| crystal | space group | theory | result | observed |
|---|---|---|---|---|
| ZnBe2Te3 | Imm2 | HSE06+D3 | volume per atom 23.2 Å³/atom | - |
| cubic Sc3SbTe3 | Pm-3m, no. 221 | r²SCAN | volume per atom 28.4 Å³/atom | - |
| orthorhombic Ti3MgN4 | Cmmm, no. 65 | r²SCAN | E_f -1.77 eV per atom | - |
| triclinic BaBS3 | P1, no. 1 | r2SCAN+rVV10 | E_f -1.28 eV per atom | - |
| TbCoGa | Pnma | r²SCAN | E_f -0.40 eV per atom | - |
| half-Heusler titanium nickel stannide | - | HSE | computed E_gap 0.60 eV | - |
| tetragonal Ti4O5 | I4/m, no. 87 | r²SCAN | E_f -2.95 eV per atom | - |
| tetragonal SnIn2MgN4 | I-42m, no. 121 | r²SCAN | mass density 6.03 g cm⁻³; energy relative to competing phases 19 meV per atom; cohesive energy 3.89 eV per atom | - |
| orthorhombic PtCaGe(210) | Pnma, no. 62 | r²SCAN | surface energy per unit area 1.02 J m⁻² | - |
| SnGe3Te4 | Pm-3m | r2SCAN+rVV10 | volume per atom 27.6 Å³/atom | - |
| orthorhombic In2MgCl4 | Pbam, no. 55 | r²SCAN | E_f -1.48 eV per atom | - |
| cubic AlPu3 | Pm-3m, no. 221 | r²SCAN | mass density 12.58 g cm⁻³; energy relative to competing phases -125 meV per atom; cohesive energy 3.65 eV per atom; total DOS at the Fermi energy 0.66 per eV per atom | AlPu3 (phase not stated): density 13.459 g/cm³ (X-ray density) |
| orthorhombic Sn2CuPr | Cmcm, no. 63 | r²SCAN | E_f -0.54 eV per atom | - |
| tetragonal Co4LiB4 | P4_2/n, no. 86 | r²SCAN | mass density 5.60 g cm⁻³; energy relative to competing phases 6 meV per atom; cohesive energy 5.28 eV per atom; total DOS at the Fermi energy 0.32 per eV per atom | - |
| monoclinic V2CrTe4 | Cm, no. 8 | r2SCAN+DMFT at 600 K with a fixed double counting, paramagnetic | DMFT-calculated electronic gap of the paramagnet 0.0 eV; largest instantaneous local magnetic moment along one axis from DMFT 3.55 μ_B; largest long-time local moment (z component, paramagnetic DMFT) 3.33 μ_B | - |
| Mn3Ga2Al2 | Cmmm | r²SCAN | E_f -0.24 eV per atom | - |